Calculated properties

At the MACE-MPA-0 (machine-learned potential) level, Au substituting for Al in Cu3Al (space group Pmmn) (1 in 8) shows a substitution energy of 0.88 eV.
According to DFT-HSE06, the (110) surface of LaZrTe3 (space group C2/m) (7.8 Å film) has a theoretical electronic band gap of 0.44 eV.
At the PET-OMat-S (machine-learned potential) level, a neutral B interstitial in SrRu2P2 (space group I4/mmm) (25-atom cell, from the pure elements) shows a formation enthalpy of 1.21 eV.
At the DFT-r2SCAN level, CdTiTeO6 (space group P312) shows a V/N of 12.3 Å³ per atom.
According to DFT-PBEsol, the (11-20) facet of Na2ZrTeO6 (space group R-3) (5.5 Å thick layer) has a surface formation energy of 1.09 J/m².
According to r²SCAN+rVV10, a neutral Ni-on-Mg antisite (site 1 of 3) in Mg5Pt6Ni (space group Immm) (36-atom cell, from the pure elements) (remark: doubtful: the cells may be in different spin or electronic states, so their differences needn't come from the stated change) has a formation enthalpy of 1.40 eV.
According to DFT-r2SCAN, Si_Ti in TiAu2 (space group I4/mmm) (1-in-9 replacement) has a lattice constant a of 3.437 Å, a cell parameter along the c axis of 8.576 Å, an avg. dopant–NN distance (10 neighbors) of 2.811 Å and a relative change in volume per atom of 0.086 %.
According to DFT-HSE06, Ti4ZnInN2 (space group P-6m2) has a density of states within about 0.4 eV of the Fermi energy of 0.330 states/eV per atom.